Calculations on a Si atom (bonded to 1 O at 1.65 Å and 3 Si at 2.35 to 2.54 Å; 1.4 Å from the defect's centre; 0.9 Å into the Si from the interface) at an O vacancy (charge 0; 0.4 Å into the Si from the interface) in a stack of SiO<sub>2</sub>/Si(001) under 1.5% biaxial compressive strain with HSE06 (remark: one small model of the interface) yield an intrinsic-atomic-orbital (IAO) charge of Si (ground state) of 0.57 e.